Crystal	Symmetry	Case	measured	Functional	Result
ordered W0.25Mo0.75Se0.5Te1.5	P3m1	-	-	GGA-PBE	calculated HOMO-LUMO gap 0.109 eV
ordered Ge0.625Si0.375	Cm	neutral V_Ge (site 2 of 5), cell size N_atoms = 32	-	LDA	calculated HOMO-LUMO gap 0.000 eV
B3 AlP	-	neutral V_Al, cell size N_atoms = 54	-	PBE0	calculated HOMO-LUMO gap 1.779 eV; net spin magnetization integrated over the cell 3 μ_B; maximum spin magnetic moment on a single atom 0.301 μ_B
GaB2P3	P3m1	Si substituting for P (next to 1 B), 1 in 12	-	GGA-PBE	calculated HOMO-LUMO gap 0.000 eV
C6Si5Sn	P31m	neutral V_C (site 3 of 3), cell size N_atoms = 36	-	r²SCAN	calculated HOMO-LUMO gap 0.000 eV
wurtzite Si0.5Ge0.5	-	P_Ge, 1 of 24 replaced	Si0.5Ge0.5 (alloy, amorphous): optical gap 1.43 eV (film, hydrogenated a-Si,Ge:H, about 50 at.% Ge, magnetron sputtered, Tauc plot)	LDA	calculated HOMO-LUMO gap 0.000 eV; calculated max. energy gap near EF 0.237 eV
ordered Ge0.2Si0.8	R3m	Ga_Ge (site 1 of 2), doped with 16.7% gallium	-	GGA-PBEsol	calculated HOMO-LUMO gap 0.000 eV
Cr2F5	C2/c	neutral V_Cr (4-fold site), cell size N_atoms = 28	-	GGA-PBEsol	calculated HOMO-LUMO gap 0.000 eV
ordered HgSe0.5Te0.5	P3m1	neutral Hg_Te, cell size N_atoms = 36	-	HSE06	calculated HOMO-LUMO gap 0.091 eV
Sb2SnTe4	R-3m	P_Te (3-fold site), doped with 25% phosphorus	-	r²SCAN	calculated HOMO-LUMO gap 0.000 eV
GeSi2	Cm	neutral V_Si (site 3 of 8), cell size N_atoms = 24	-	GGA-PBEsol	calculated HOMO-LUMO gap 0.000 eV
cubic perovskite BaO3Zr	-	In_Zr, 1 of 8 replaced	-	GGA-PBEsol	calculated HOMO-LUMO gap 0.000 eV